DFT results

Task: estimate the PET-MAD-S 1.6 (machine-learned potential) result for LaScGa2 in P4/mmm (+1% uniaxial strain along [001]).
Answer: lowest ω_opt(Γ) (< 0 if imaginary) 75.91 cm⁻¹

Task: estimate the EAM (force field) result for orthorhombic AgCo₂Zr₂ in Immm (+0.75% biaxial strain in the (001) plane) (remark: doubtful: it relaxed to a cell whose proportions differ from the given one's by over 8%; without LO-TO splitting).
Answer: ω_max(Γ) 298 cm⁻¹

Task: estimate the MACE-MPA-0 (machine-learned potential) result for tetragonal Ga₃MgBa in I4̄m2.
Answer: elastic stiffness coefficient c44 33.89 GPa, ν_H 0.237, polycrystalline longitudinal sound velocity 3.835 km/s, v_t (polycrystal) 2.251 km/s and θ_D^el 256.2 K

Task: estimate the WC result for cubic CdAu₂La in Fm3̄m.
Answer: near-Fermi-level density of states (DOS, window half-width ≈ 0.2 eV) 0.757 states/eV per atom and Fermi-surface average of v_F 5.679 10⁵ m/s

Q: What does rVV10 give for monoclinic Ge₃S₅Se in Cm (+3% biaxial strain in the (001) plane) (remark: without LO-TO splitting)?
A: The ω_max(Γ) is 347 cm⁻¹.

Q: What does r2SCAN+D3(BJ) give for monoclinic NiPdTe₄ in P2/m?
A: The average volume per atom is 23.4 Å3/atom.

Q: What does r2SCAN+D3(BJ)+SOC give for BeZnGe2N4 in I-4 (at 1.5 GPa)?
A: The average volume per atom is 10.1 Å3/atom.

Task: estimate the r2SCANh result for post-perovskite PtCaO₃.
Answer: computed VBM–CBM gap 2.64 eV